DFT results

[GGA-PBEsol] TaAs in I41md, -2% uniaxial strain along [100]: E_strain = 3.857 meV atom⁻¹, σ (uniaxial, tension positive) = -3.901 GPa
[r²SCAN] Na3AuTe2 in I4132, +1.2% uniaxial strain along [111]: E_strain = 0.130 meV atom⁻¹, σ (uniaxial, tension positive) = 0.241 GPa
[r2SCAN+D3(BJ)] monoclinic LiH3O2 in C2/m, no. 12, under biaxial strain of +0.75% in the (001) plane: E_strain = -0.100 meV atom⁻¹, mean in-plane normal stress in the tension-positive convention = 0.367 GPa
[PBEsol+D3(BJ)] Ag (silver), under biaxial strain of -1.5% in the (111) plane (remark: doubtful: the k-mesh, or the interpolation on it, may be too coarse): E_strain = 6.474 meV atom⁻¹, mean in-plane normal stress in the tension-positive convention = -4.299 GPa
[MACE-MPA-0 (machine-learned potential)] rhombohedral Sc3Ti5N8 in R-3m, no. 166, uniaxial strain ε = +2% along [1-100]: E_strain = 4.911 meV atom⁻¹, σ (uniaxial, tension positive) = 7.583 GPa
[PET-MAD-S 1.6 (machine-learned potential)] orthorhombic Ti8SnGeN4O2 in Imm2, no. 44, under biaxial strain of -3.6% in the (001) plane: E_strain = 31.04 meV atom⁻¹, mean in-plane normal stress in the tension-positive convention = -12.65 GPa
[SevenNet-l3i5 (machine-learned potential)] tetragonal Ti3Cu4 in I4/mmm, no. 139, uniaxial strain ε = -1.6% along [001]: E_strain = 1.498 meV atom⁻¹, σ (uniaxial, tension positive) = -2.202 GPa
[MACE-MPA-0 (machine-learned potential)] BaSbAs in P21/m, +0.5% uniaxial strain along [001]: E_strain = 0.113 meV atom⁻¹, σ (uniaxial, tension positive) = 0.223 GPa
[GGA-PBEsol] Si3Ge7 in I-4m2, +0.8% uniaxial strain along [100]: E_strain = 0.536 meV atom⁻¹, σ (uniaxial, tension positive) = 1.072 GPa
[LDA] cubic copper(I) nitride, [001], [110] shear strain component = +1.8%: E_strain = 0.235 meV atom⁻¹, shear stress σ_s = 0.337 GPa
[LAK] SrMgSn2Se4 in Cmmm, +3% biaxial strain in the (100) plane: E_strain = 14.22 meV atom⁻¹, mean in-plane normal stress in the tension-positive convention = 2.670 GPa
[rVV10] monoclinic C3H3BrN2O3 in P21/m, no. 11, under biaxial strain of +0.5% in the (001) plane: E_strain = 0.042 meV atom⁻¹, mean in-plane normal stress in the tension-positive convention = 0.093 GPa
[TM] trigonal In3AlNAs3 in P3m1, no. 156, under biaxial strain of -1.2% in the (0001) plane: E_strain = 3.023 meV atom⁻¹, mean in-plane normal stress in the tension-positive convention = -1.638 GPa
[PET-OMat-S (machine-learned potential)] Fe4Ir in I4/m, +2.4% biaxial strain in the (100) plane, other dimensions held: E_strain = 14.97 meV atom⁻¹, mean in-plane normal stress in the tension-positive convention = 7.973 GPa
[r2SCAN+D3(BJ)] trigonal NbMo3Se6Te2 in P3m1, no. 156, under biaxial strain of +1.6% in the (0001) plane: E_strain = 6.604 meV atom⁻¹, mean in-plane normal stress in the tension-positive convention = 3.016 GPa
[EAM (force field)] L10 AuCu, under biaxial strain of -3% in the (100) plane: E_strain = 21.78 meV atom⁻¹, mean in-plane normal stress in the tension-positive convention = -7.802 GPa
[Stillinger-Weber (force field)] monoclinic Zn6SSe2Te3 in Pm, no. 6, under biaxial strain of -3% in the (001) plane: E_strain = 21.90 meV atom⁻¹, mean in-plane normal stress in the tension-positive convention = -4.901 GPa
[PET-MAD-S 1.6 (machine-learned potential)] orthorhombic Sn4CSi3 in Amm2, no. 38, under biaxial strain of +0.5% in the (001) plane: E_strain = 0.361 meV atom⁻¹, mean in-plane normal stress in the tension-positive convention = 0.475 GPa
[MACE-MPA-0 (machine-learned potential)] Mg2MoInO6 in R3, +2% biaxial strain in the (0001) plane, other dimensions held: E_strain = 10.23 meV atom⁻¹, mean in-plane normal stress in the tension-positive convention = 6.771 GPa
[SOGGA] monoclinic Li4SiGeS6 in Cm, no. 8, under biaxial strain of +3% in the (001) plane: E_strain = 6.894 meV atom⁻¹, mean in-plane normal stress in the tension-positive convention = 1.964 GPa
[SevenNet-0 (machine-learned potential)] cubic PtZn7 in Fm-3m, no. 225, under biaxial strain of +0.5% in the (110) plane: E_strain = 0.009 meV atom⁻¹, mean in-plane normal stress in the tension-positive convention = 0.032 GPa
[EAM (force field)] Ag5Cu3 in Amm2, -1.6% uniaxial strain along [010]: E_strain = 0.740 meV atom⁻¹, σ (uniaxial, tension positive) = -1.019 GPa
[MACE-MPA-0 (machine-learned potential)] hexagonal CsTiI3 in P63/mmc, no. 194, +2% equibiaxial strain in (10-10), other strain components zero: E_strain = 3.241 meV atom⁻¹, mean in-plane normal stress in the tension-positive convention = 0.575 GPa
[r²SCAN] FeSi-type RuSi in P213, +0.8% uniaxial strain along [110]: E_strain = 0.780 meV atom⁻¹, σ (uniaxial, tension positive) = 2.350 GPa